First-principles data

Formula & System & Theory & Remark & log10 θ$_{eq}$ of the intact molecule at 250 °C, neglecting reactions \\
\hline
clean TiN(100) surface & HfCl4 adsorbed on a full inhibitor layer of aniline (bound by aniline → C6H6N* + ½ H2; 4.5 per nm²), less one molecule per cell,, 1.78 nm² surface unit cell, gas-phase pressure of 10 Pa & transition-state theory on rev-vdW-DF2//r2SCAN+rVV10 & not checked against measurements; with estimated vibrations & -9.4 \\